First-principles data

| Formula | Space group | System | Functional | Remark | Result |
|---|---|---|---|---|---|
| θ-Al₂O₃ | - | N incorporated on the O sublattice (N_{O}), charge +2, spin 1/2, on the O site with 3 Al at a mean 1.83 Å, about C1 symmetry, nucleus: Al with 4 O at 1.72 to 1.85 Å, 2.7 Å from the atom with the most spin | r²SCAN on HSE06 geometries | - | ²⁷Al CQ 13.0 MHz; N↑ − N↓ in the atom's Voronoi cell 0.001 electrons |
| wurtzite AlN | P63mc | interstitial N, charge +2, spin 1/2, about C1 symmetry, nucleus: Al with 4 N at 1.86 to 1.90 Å, 4.46 Å from the atom with the most spin | HSE | - | ²⁷Al CQ -4.17 MHz; η 0.38; N↑ − N↓ in the atom's Voronoi cell 0.003 electrons; integrated s spin density inside the atomic PAW sphere 0.001 electrons; integrated p spin density inside the atomic PAW sphere 0.002 electrons; integrated d spin density inside the atomic PAW sphere 0.001 electrons |
| low quartz (SiO₂) | - | Al-Ge pair (Al_{Si}–Ge_{Si}), charge 0, spin 1/2, about C1 symmetry, nucleus: Al with 4 O at 1.69 to 1.84 Å, part of the defect, 1.84 Å from the atom with the most spin | DD-PBE0 on HSE06 geometries | HSE06, which gave the structure, may spread the hole too far | ²⁷Al CQ 16.9 MHz; N↑ − N↓ in the atom's Voronoi cell -0.010 electrons |
| ZrHfO₄ | Pc | Al incorporated on the Zr sublattice (Al_{Zr}), polar orthorhombic phase, Hf and Zr in alternate (001) planes, charge 0, spin 1/2, about C1 symmetry, nucleus: Al with 6 O at 1.92 to 2.00 Å, part of the defect, 1.97 Å from the atom with the most spin | DD-PBE0 on HSE06 geometries | a lower, rearranged state exists | ²⁷Al CQ 3.11 MHz; N↑ − N↓ in the atom's Voronoi cell -0.008 electrons |